amorphous HfSiO4 network, one N2 molecule, at one cell's bottleneck, in a ring of 3 Hf, 4 Si and 7 O atoms, centred 1.52 Å from the nearest atom of the undisturbed glass, closest contact N to Hf 2.27 Å, at the transition state; r2SCAN+rVV10 (remark: a learned potential made the glass); Bader charge of the molecule -0.08 e; bond length in the molecule 1.107 Å; largest displacement of an atom of the glass 0.98 Å; strain energy of the glass 1.57 eV